[r2SCAN+rVV10] hexagonal CuSbSr in P63/mmc, No. 194: per-atom electron population of the occupied Cu(3d) states = 9.8, DOS-weighted average of E − E_VBM over occupied Cu 3d states = -3.43 eV, per-atom electron population of the occupied Sb(5s) states = 1.7, DOS-weighted average of E − E_VBM over occupied Sb 5s states = -10.10 eV, per-atom electron population of the occupied Sb(5p) states = 4.7, DOS-weighted average of E − E_VBM over occupied Sb 5p states = -3.10 eV
[r2SCAN shifted to the HSE06 gap] monoclinic O5V2 in C2/m, No. 12: n (E ∥ b, λ = 589 nm) = 2.27, refractive index n for 589 nm light polarised at 42° to the c axis = 2.29, refractive index at 589 nm in a direction 42° from the a axis = 2.43; vs experiment: O5V2 (Pmmn): refractive index 2.42
[r2SCAN] Nb2CoRh in P4/mmm: intensity reflection coefficient at 450 nm = 56 %, intensity reflection coefficient at 550 nm = 60 %, intensity reflection coefficient at 633 nm = 63 %, intensity reflection coefficient at 650 nm = 64 %
[r2SCAN] orthorhombic Ag5Ca6Ir in Cmmm, No. 65: resistivity–mean free path product along the worst axis = 15.3 ×10⁻¹⁶ Ω m²
[r2SCAN+U+rVV10] monoclinic Br4Cl2K2V in C2/m, No. 12: Néel temperature = 1.7 K, mean-field estimate of the ordering temperature = 3.9 K, θCW = -3.7 K, spin-wave bandwidth = 2.1 meV, maximum spin wave speed c_max = 1.7 km s⁻¹
[r2SCAN+rVV10] triclinic C16H14CdO7 in P-1, No. 2: per-atom electron population of the occupied Cd(4d) states = 10, DOS-weighted average of E − E_VBM over occupied Cd 4d states = -7.46 eV, per-atom electron population of the occupied H(1s) states = 0.6, DOS-weighted average of E − E_VBM over occupied H 1s states = -6.49 eV, per-atom electron population of the occupied C(2p) states = 2.6, DOS-weighted average of E − E_VBM over occupied C 2p states = -5.56 eV
[r2SCAN] Ti2VIr in Ama2: N(EF) = 0.86 per eV per atom
[r2SCAN+U] monoclinic NiO16P4Sn3 in Pm, No. 6: per-atom electron population of the occupied P(3p) states = 1.1, DOS-weighted average of E − E_VBM over occupied P 3p states = -7.32 eV, per-atom electron population of the occupied O(2p) states = 5.0, DOS-weighted average of E − E_VBM over occupied O 2p states = -5.16 eV